DFT results

crystal, symmetry, system, theory, remark, energy of substitution [eV]
A15 AuZr3, -, "point defect In_Au, substitution level 1/8", r2SCAN, -, 0.3
Ba2LaRhO6, Fm-3m, "S substituting for O, 1 in 18", MACE-MPA-0 (machine-learned potential), -, 2.4
Sc3SbSe2, C2/c, "Te substituting for Se (site 1 of 2), 1 in 12", PET-OMat-S (machine-learned potential), -, 0.9
Sb4Te3, R-3m, "Nb substituting for Sb (6-fold site), 1 in 28", SevenNet-l3i5 (machine-learned potential), -, 0.0
CdHg2S3, C2, "Bi substituting for Hg, 1 in 8", MACE-MPA-0+D3(BJ) (machine-learned potential), -, -0.3
BaMg2SbBi, No. 156, "point defect P_Sb, substitution level 1/9", PBEsol, -, -0.1
BiCu2LaO2Te2, No. 99, "point defect Mg_Bi, substitution level 1/4", HSE06, doubtful: it includes the strain energy of another functional's geometry, -2.3
NbZrO4F, No. 17, "point defect Ta_Zr, substitution level 1/4", PBEsol, -, 3.3
Zn2AuMg, No. 139, "point defect Cd_Zn, substitution level 1/16", PBEsol, -, 0.2
CdSrRb2As2, No. 115, "point defect Ga_Cd, substitution level 1/4", PET-OMat-S (machine-learned potential), -, 0.5
Ir4Sc2Mg2B, No. 139, "point defect Sn_Mg, substitution level 1/8", r2SCAN, -, 0.8
Mo13Ta3, No. 38, "point defect Sc_Ta (site 1 of 2), substitution level 1/6", MACE-MPA-0 (machine-learned potential), -, 0.8
Pt2Yb, No. 227, "point defect Ir_Pt, substitution level 1/16", HSE06, doubtful: it includes the strain energy of another functional's geometry, 0.8
PdTa, No. 129, "point defect Ga_Ta, substitution level 1/16", PBEsol, -, -0.2
Y4O, No. 221, "point defect Lu_Y (12-fold site), substitution level 1/32", PBEsol, -, 0.0
tetragonal strontium titanate, -, "point defect Li_Ti, substitution level 1/8", PET-OMat-S (machine-learned potential), -, 9.1
AlNiTh, No. 157, "point defect Ge_Al, substitution level 1/9", r2SCAN+rVV10+SOC, doubtful: it includes the strain energy of another functional's geometry, -0.2
Ca6Sn2NF, I4/mmm, "Sb substituting for Sn, 1 in 6", PET-OMat-S (machine-learned potential), -, -0.3
2H-germanium, -, "point defect Pt_Ge, substitution level 1/36", r2SCAN+SOC, -, 0.4
cubic Laves phase Cr2Ti, -, "point defect Na_Ti, substitution level 1/8", BLYP, -, 3.9
AlGa2B2As5, No. 160, "point defect Sn_Ga (site 2 of 2), substitution level 1/6", HSE06, -, 2.1
Ir3MoZr4, No. 139, "point defect Ru_Ir (site 2 of 2), substitution level 1/12", PBEsol, -, 0.4
Al3FeLa3Si2, No. 157, "point defect Ge_Si, substitution level 1/6", PBEsol, -, -0.3
kesterite-type ZnCu2GeTe4, -, "point defect Mn_Zn, substitution level 1/4", MACE-MPA-0 (machine-learned potential), -, 0.6